Simulation summary

PET-OMat-S (machine-learned potential) gives HfTiSi₂ (010) (space group P2₁/m, No. 11) (9.2 Å thick) a surface energy σ of 1.82 J/m2.
PBE predicts that P_{C} (site 6 of 6) in ZrSiC₂ (space group P3m1, No. 156) (sublattice concentration 1/18) (remark: doubtful: the moment doesn't fit the electron count, so bands are partly filled on this k-mesh) has a calculated maximum gap around the Fermi energy of 0.462 eV and a calculated energy gap between occupied and unoccupied states of 0.000 eV.